Computed values

Within ωB97M-V//ωB97X-D3(BJ), the dissociation of gas-phase ScCl3(CO)⁺ into ScCl2(CO)⁺ and Cl (remark: not checked against measurements) is found to have a dissociation energy at 0 K of 1.29 eV.

Within transition-state theory on optB88-vdW//r2SCAN+rVV10, Mo(CO)6 adsorbed on H-covered Si0.5Ge0.5(100)-(2×1) in which both atoms of every dimer carry one H each (at a gas pressure of 10 Pa, in a 1.22 nm² simulation cell) (remark: not checked against measurements; one random arrangement of the alloy) is found to have a log10 θeq of the intact molecule at 250 °C, neglecting reactions of -8.4.

Ba-doped monoclinic HfO2 (P21/c) with Ba on 3.12% of cation sites and charge-compensating vacancies on 1.56% of O sites (epitaxial constraint: polar phase (001), biaxial strain -2%, orientation of lowest energy for this phase, 1 SQS, Hf31BaO63) was studied in r2SCAN+rVV10 (remark: not checked against measurements), where its tr(ε^S)/3 (static, relative) equals 16.8, its static permittivity normal to the film at fixed strain, with its long axis along the film's normal and its twofold axis in the film's plane equals 14.9, its one third of the trace of the optical dielectric tensor equals 4.61, its lowest principal static dielectric constant at constant strain equals 14.3, its middle principal static relative permittivity at fixed strain equals 17.8 and its largest principal static εr at constant strain equals 18.3.

Within HSE06 on r2SCAN+rVV10 geometries, a (110)-stacked superlattice of MgO and BeO, both in the sodium chloride structure (alternating 5 and 1 cation layers, zero stress, space group Pm) (remark: not checked against measurements) is found to have a calculated band gap of 6.62 eV.